DFT results

When zinc-blende CdS (F-43m) (-0.75% (111) biaxial strain) is calculated with PBE, the harmonic average of the effective mass of holes over crystal directions is 0.294 m_0, the strain energy is 1.003 meV per atom and the half-trace of the in-plane stress tensor (compression negative) is -0.722 GPa. When unstrained CdS (wurtzite, P63mc) is measured, the hole mass is 0.8 m_e.
When cubic BP (under uniaxial strain of +0.8% in the [001] direction) is calculated with PBEsol, the harmonic average of the effective mass of holes over crystal directions is 0.279 m_0, the polycrystalline shear modulus in the Voigt-Reuss-Hill approximation is 162.1 GPa, the VRH Young's modulus is 367.0 GPa, the strain energy is 0.715 meV per atom and the applied uniaxial stress (σ > 0 for tension) is 2.529 GPa. Experiment gives unstrained BP (F-43m) a shear modulus of 136 GPa and a Young's modulus of 324 GPa.
When KO3Cl phase II (R3m) is calculated with MS2, the harmonic average of the effective mass of holes over crystal directions is 2.842 m_0.
We ran WC on sphalerite-type CdTe and found that its harmonic average of the effective mass of holes over crystal directions is 0.132 m_0. As measured, it has a hole mass of 0.72 m_e.
When magnesite (MgCO3) (R-3c) (+1% (0001) biaxial strain) is calculated with TPSS, the harmonic average of the effective mass of holes over crystal directions is 3.125 m_0, the strain energy is 1.375 meV per atom and the half-trace of the in-plane stress tensor (compression negative) is 2.709 GPa.
When antifluorite Na2Te (external pressure of 6 GPa) is calculated with r2SCAN+D3(BJ) (remark: doubtful), the harmonic average of the effective mass of holes over crystal directions is 0.688 m_0.
When YScN2 (P3m1) is calculated with LDA, the harmonic average of the effective mass of holes over crystal directions is 0.440 m_0.
When NaTlO2 (R-3m) is calculated with r2SCAN+rVV10, the harmonic average of the effective mass of holes over crystal directions is 1.116 m_0.
We ran WC on wurtzite ZnO (-0.8% (0001) biaxial strain) and found that its harmonic average of the effective mass of holes over crystal directions is 0.456 m_0, its strain energy is 1.206 meV per atom and its half-trace of the in-plane stress tensor (compression negative) is -1.897 GPa. In experiments on unstrained ZnO (wurtzite, P63mc), the hole mass is 0.59 m_e (single value).
We ran MS2 on Nowotny–Juza LiMgAs and found that its harmonic average of the effective mass of holes over crystal directions is 0.335 m_0.
When CdPbSnSe3 (P3m1) is calculated with LAK, the harmonic average of the effective mass of holes over crystal directions is 0.653 m_0.
We ran PBEsol on rhombohedral BaTiO3 (under uniaxial strain of -1.5% in the [0001] direction) and found that its harmonic average of the effective mass of holes over crystal directions is 1.229 m_0, its strain energy is 2.431 meV per atom and its applied uniaxial stress (σ > 0 for tension) is -3.878 GPa.